4H-Al₃GaN₄ with a thickness of 3.3 µm and a doping density of 7 × 10^15 cm^-3; Quantum ESPRESSO (PBE); breakdown voltage: 1310 V; log10 of the tunnelling current at breakdown: -4.16 A/cm²; field at which electrons ionise 10⁴ times per cm: 5.72 MV/cm; holes' ionisation threshold: 4.21 eV
1e15 cm⁻³ doped Al₃GaSb₄ of thickness 1.55 µm; diode avalanche simulation with ionisation coefficients from HSE06-matched PBE bands and PBE phonons; breakdown voltage: 40.0 V
10 µm of 2H-AlGaN2, doped to 2e16 cm⁻³; Quantum ESPRESSO (PBE); breakdown voltage: 1300 V; peak field at breakdown: 3.28 MV/cm; log10 of the tunnelling current at breakdown: -4.00 A/cm²; electrons' drift velocity at breakdown: 0.958 10⁷ cm/s
10 µm of 4H-GaN, doped to 2e15 cm⁻³; VASP (PBE); breakdown voltage: 1690 V; log10 of the tunnelling current at breakdown: -0.848 A/cm²; field at which electrons ionise 10⁴ times per cm: 2.71 MV/cm; holes' ionisation threshold: 2.98 eV
1e15 cm⁻³ doped AlGaAs₂ of thickness 1.1 µm; VASP (PBE); breakdown voltage: 35.8 V; log10 of the tunnelling current at breakdown: -9.24 A/cm²; field at which holes ionise 10⁴ times per cm: 0.347 MV/cm
1e15 cm⁻³ doped InP of thickness 1.55 µm; diode avalanche simulation with ionisation coefficients from HSE06-matched PBE bands and PBE phonons; breakdown voltage: 67.2 V
0.95 µm of GaAs, doped to 1e15 cm⁻³; diode avalanche simulation with ionisation coefficients from HSE06-matched PBE bands and PBE phonons; breakdown voltage: 29.3 V
20 µm of 2H-BN, doped to 3.7e15 cm⁻³; VASP (PBE); breakdown voltage: 7570 V; peak field at breakdown: 4.79 MV/cm; holes' ionisation threshold: 7.24 eV